When Al1 O3 Ti1 (space group R-3) is calculated with MACE-MPA-0 (machine-learned potential), the lowest optical-branch frequency at the BZ center (negative for an imaginary mode) is 177.8 cm⁻¹.
We ran PBEsol on Cl4 Cs2 Yb1 (space group I4/mmm) (-0.75% equibiaxial strain in (001)) and found that its lowest optical-branch frequency at the BZ center (negative for an imaginary mode) is 40.43 cm⁻¹.
When CaHgBr2 (space group R-3m) is calculated with LDA, the lowest optical-branch frequency at the BZ center (negative for an imaginary mode) is 24.10 cm⁻¹, the mean electronic dielectric constant ε∞ is 4.135, the static refractive index n(0) averaged over directions is 2.034 and the birefringence (ne − no) is 0.002.
We ran rVV10 on F1 Mg1 O2 Sb1 (space group P2_1/m) ([001] axis strained uniaxially by -2%) and found that its lowest optical-branch frequency at the BZ center (negative for an imaginary mode) is 82.57 cm⁻¹.